Calculated properties

MgCeRu<sub>2</sub>P<sub>2</sub> (P-3m1, trigonal) by r2SCAN+rVV10 => heat of formation -0.82 eV per atom